Calculated properties

NH2/NH-terminated amorphous Si3N4 (4.3 NH2/nm², 4.3 NH/nm²), reaction N-H* + HfCl4 → N-HfCl3* + HCl at a full inhibitor layer of acetylacetone (enol) (bound by Hacac + NH2* → C5H7O2* + NH3; 3.4 per nm²), 1.16 nm² supercell, gas pressure 10 Pa by transition-state theory on r²SCAN+rVV10 (remark: not checked against measurements; an unconfirmed saddle; its edge-sharing tetrahedra may be unusually reactive; one patch of a glass that a learned potential made; the slab has a lower form; with estimated vibrations) → log₁₀ of the net reaction rate per surface site (s⁻¹) at 150 °C, side reactions ignored -23.5, log₁₀ of the net reaction rate per surface site (s⁻¹) at 250 °C, side reactions ignored -17.1, log₁₀ of the net reaction rate per surface site (s⁻¹) at 350 °C, side reactions ignored -14.5
interstitial O2 in amorphous InGaZnO_x (In:Ga:Zn = 4:2:3), at the edge of a void, where it stays an S = 1 O2 molecule at net charge 0, neither O attached to a metal, electron chemical potential at the CBM, O2 gas reservoir by HISS (remark: a learned potential made the glass; not checked against measurements, and a related check on crystals missed; without dispersion; one site in one model) → E^f (q = 0) 1.00 eV, E^f (q = -1) -0.64 eV, E^f (q = -2) -1.56 eV
Nb/o-HfO2/Nb stack in short circuit ((001)-oriented Pca2_1 film, (110)-oriented metal), ferroelectric thickness 8 cation layers, mismatch strain applied to the bcc Nb metal, abrupt junctions, one domain, P referred to centrosymmetric cubic fluorite by r²SCAN+rVV10 (remark: not checked against measurements) → electric field across the film thickness (negative when opposing the polarisation) 1.3 MV/cm
the aqueous cleavage of the Si-Si bond of Si(OH)3-SiH2OH (a cluster model of silicon) by F⁻, 3 further explicit waters, etchant at 1 mol/L, associative path by ωB97M-V/SMD//B3LYP-D4 (remark: this method missed its lab check) → ΔG of the product complex vs. separated reactants (25 °C) -111.0 kJ mol⁻¹
ZrO2 (polar orthorhombic, Pca2_1) co-doped with Y on 6.25% and Si on 3.12% of cation sites, with charge-compensating vacancies on 1.56% of the O sublattice, zero stress, one Zr29Y2SiO63 special quasirandom structure (SQS) by r²SCAN (remark: not checked against measurements) → average high-frequency dielectric constant ε_∞ 4.88
one Ti adatom on unsupported monolayer 1H-MoS2 with both S sites of one vertical column occupied by O by rev-vdW-DF2 on r²SCAN+rVV10 geometries (remark: the same calculation in r2SCAN+rVV10 missed its lab check) → energy at the penetration transition state, referenced to the free atom -1.53 eV, transition-state energy of through-layer migration, adatom on the pristine layer as reference 1.19 eV
diamond cubic Si (Fd-3m), interstitial Sc, net spin 1 μB at charge +2 and 2 μB at charge +1 by HSE06 (remark: the spin is unsure; such values missed their lab check) → reorganisation energy λ for q = +2, starting at the q = +1 equilibrium geometry 0.06 eV, Huang–Rhys factor for lattice relaxation after the charge-state change +1 → +2, evaluated in charge state +2 2.3, effective vibrational quantum ħΩ at charge +2 along the generalized coordinate Q between charge states +2 and +1 27 meV, reorganisation energy λ for q = +1, starting at the q = +2 equilibrium geometry 0.06 eV, Huang–Rhys factor for lattice relaxation after the charge-state change +2 → +1, evaluated in charge state +1 2.2, effective vibrational quantum ħΩ at charge +1 along the generalized coordinate Q between charge states +2 and +1 26 meV
amorphous InGaZnO4 with a low mass density of 4.75 g cm⁻³, In atom (bonded to 5 O; 3.95 Å from the defect) at interstitial H (charge -1; as H on metal; nearest metals Ga at 1.6 Å, In at 2.2 Å, Zn at 3.5 Å, Zn at 3.8 Å and In at 4.0 Å) by LAK on r²SCAN geometries (remark: such values missed their lab check, which had only other elements; a learned potential made the glass; usually not the lowest form at this charge) → ¹¹⁵In NMR quadrupolar coupling parameter C_Q 394 MHz
free pair of neutral germanium and cadmium atoms, most stable electronic state found within the spin-unrestricted approach by scalar-relativistic r²SCAN → number of excess majority-spin electrons at a distance of 2.4 Å 2
amorphous In-Ga-Zn oxide (In:Ga:Zn = 1:1:2), Ga atom (bonded to 4 O; 3.71 Å from the defect) at an O vacancy holding one H (charge -1; as H on metal; the missing O was bonded to 1 In, 1 Ga and 2 Zn; nearest metals Zn at 2.1 Å, In at 2.3 Å, Zn at 2.3 Å, Ga at 2.5 Å and Ga at 3.4 Å) by r²SCAN (remark: such values missed their lab check; a learned potential made the glass; metals trap two of the electrons, and in HSE06 such forms are almost never as stable as charge +1; includes a lasting rearrangement of the glass) → ⁷¹Ga NMR quadrupolar coupling parameter C_Q 8.3 MHz, quadrupolar asymmetry parameter η_Q 0.68
wurtzite AlN with Gd on 16.7% of the cation sites, (0001) film at -1% biaxial strain, one quasi-random Al40Gd8N48 cell, uniform polarization reversal through the layered hexagonal structure by PBEsol (remark: not checked against measurements) → ferroelectric switching barrier 452.6 meV per formula unit, relative energy of the reversed state (initial state = 0, dopants not redistributed) 7.3 meV per formula unit
orthorhombic Zr5Pd9P7 (Amm2, No. 38), DFT-r2SCAN optimised structure, a_0 < c_0 < b_0 by LAK + Boltzmann transport with a constant mean free path (remark: the same calculation in r2SCAN missed its lab check; a component's sign depends on the scattering that is assumed) → ordinary R_H at 295 K (H ∥ a, low-field limit, negative if electron-like) 3.22 ×10⁻¹⁰ m³/C, ordinary low-field Hall coefficient R_H for B ∥ b at 295 K (negative for electrons) -1.85 ×10⁻¹⁰ m³/C, ordinary Hall coefficient R_0 in the low-field limit (T = 295 K, H ∥ c, negative for electrons) 38.4 ×10⁻¹⁰ m³/C, low-field ordinary Hall constant at 295 K, averaged over field directions (positive if hole-like) 13.2 ×10⁻¹⁰ m³/C